Computed values

With r2SCAN+rVV10, we obtain for tetragonal S₄Sc₃ (space group I4/mmm) a net spin moment of 0.0 μB/atom. With vdW-DF-cx, we obtain for rhombohedral LiSTl (space group R3̄m) a net spin moment of 0.0 μB/atom.